First-principles data

[PBEsol0] BaO6PbTi2 (R3m, no. 160) (remark: doubtful: it includes the strain energy of another functional's geometry): alloy formation enthalpy from the R3m parent compounds BaTiO3 and PbTiO3 = 2.956 meV per atom
[revPBE] BaO9Pb2Ti3 (P3m1, no. 156) (remark: doubtful: the cell and its end members may not have kept one structure): alloy formation enthalpy from the R3m parent compounds BaTiO3 and PbTiO3 = 1.618 meV per atom